| formula | symmetry | system | theory | result |
|---|---|---|---|---|
| WMo3S6Te2 | #187 | - | r2SCAN+rVV10 | lattice constant a 3.254 Å; lattice constant c 25.85 Å |
| Ca2Pt4SnSi3 | P-4m2 | neutral Si vacancy (5-fold site), 30-atom cell | r²SCAN | density of states within about 0.4 eV of the Fermi energy 0.393 states/eV per atom |